First-principles data

compound, symmetry, case, functional, remark, V/N [A^3/atom]
ordered BaAg2ZnSi0.5Ge0.5, Pmm2, "m/n superlattice, m = 1, n = 1", PET-OMat-S (machine-learned potential), doubtful: it relaxed to a cell whose proportions differ from the given one's by over 8%, 23.7
Y2CS, R3m, -, hybrid DFT (HSE06), -, 18.9